Simulation summary

compound  system  functional  remark  ETS relative to the separated reactants [eV]  ETS − EIS, with the adsorbed state as initial state (IS) [eV]  ΔETS, inhibited minus uninhibited surface, each at its best site [eV]
clean (111) surface of copper  reaction HfCl4 → HfCl3* + Cl* at a full inhibitor layer of isopropanol (bound by iPrOH → C3H7O* + ½ H2; 3.4 per nm²), less one molecule per cell,, A = 1.48 nm² per cell  rev-vdW-DF2//r²SCAN+rVV10  not checked against measurements; a lower path may exist  -0.34  0.30  0.30